| Compound | Space group | System | Theory | Remark | εs | lab value |
|---|---|---|---|---|---|---|
| Mg2SnSe4 | I-42m, no. 121 | - | GGA-PBEsol | - | 8.5 | - |
| K2SrCdSb2 | P-4m2, no. 115 | - | GGA-PBEsol | doubtful | 16.1 | - |
| Ba2GaNbO6 | Fm-3m, no. 225 | - | GGA-PBEsol | - | 31.2 | - |
| orthorhombic KAlO2 | - | -0.8% biaxial strain in the (001) plane | GGA-PBEsol | - | 8.0 | - |
| Li2HfF6 | P-31m, no. 162 | at 3 GPa | r2SCAN meta-GGA | - | 8.1 | - |
| Ca2AuO2Cl | R-3m, no. 166 | - | DFT-LDA | - | 8.8 | - |
| LiBiO3 | R3c | - | GGA-PBEsol | doubtful | 18.1 | - |
| BaPbPCl | R3m, no. 160 | - | GGA-PBEsol | - | 12.3 | - |
| ZnSb2SeSCl2 | Cm, no. 8 | - | GGA-PBEsol | doubtful | 21.7 | - |
| MgPbSSe | R3m, no. 160 | +2.4% uniaxial strain along [0001] | GGA-PBEsol | doubtful | 41.6 | - |
| AlNbO4 | P21212 | - | GGA-PBEsol | - | 47.4 | AlNbO4 (C2/m): static permittivity 12 (ceramic, at microwave frequency) |
| InGaMgO4 | R3m | - | GGA-PBEsol | - | 9.9 | - |
| Cs3KPd2H4 | Amm2, no. 38 | - | GGA-PBEsol | doubtful | 12.2 | - |
| α-Li3Sb | - | +1.2% biaxial strain in the (0001) plane | GGA-PBEsol | - | 12.7 | - |
| Sr2SiCN4 | C2/m, no. 12 | -0.8% biaxial strain in the (001) plane | GGA-PBEsol | - | 8.6 | - |
| MgGa2Se4 | P-42m, no. 111 | - | GGA-PBEsol | doubtful | 10.1 | - |